Simulation summary

1. TcUC2 (Pnma): DFT (r2SCAN) density of states within about 0.4 eV of the Fermi level 1.204 states/eV per atom
2. PdTa2C (R-3m), neutral C vacancy (V_C), 28 atoms per supercell: hybrid DFT (HSE06) density of states within about 0.4 eV of the Fermi level 0.447 states/eV per atom
3. Fe2Mn3Si3 (P6_3/mcm), Si-site Bi (Bi_Si), x_Bi = 16.7%: DFT (r2SCAN) density of states within about 0.4 eV of the Fermi level 0.476 states/eV per atom, spin polarisation near the Fermi level -33.67 %, net spin moment of the cell 27.88 μB, largest spin moment on one atom 3.717 μB
4. delta′-Ti2N (I41/amd), Al substituting for Ti, 25% Al: MS1 density of states within about 0.4 eV of the Fermi level 0.424 states/eV per atom
5. Pd9Ti2Y (P4/mmm), neutral Y-on-Pd antisite defect (Y_Pd) (site 3 of 4), 24 atoms per supercell: DFT (r2SCAN) density of states within about 0.4 eV of the Fermi level 0.449 states/eV per atom
6. Nb5Ta3Sc (Imm2): r2SCAN-L density of states within about 0.4 eV of the Fermi level 1.384 states/eV per atom
7. FeCo2Si (Fm-3m), Si-site Ge (Ge_Si), substituted fraction x = 1/8: optPBE-vdW density of states within about 0.4 eV of the Fermi level 1.154 states/eV per atom, spin polarisation near the Fermi level -67.25 %, net spin moment of the cell 43.02 μB, largest spin moment on one atom 2.755 μB
8. AlNb4C3 MAX phase, Al-site Co (Co_Al), x_Co = 16.7%: hybrid DFT (HSE06) density of states within about 0.4 eV of the Fermi level 0.235 states/eV per atom, spin polarisation near the Fermi level -12.30 %, net spin moment of the cell 2.741 μB, largest spin moment on one atom 2.520 μB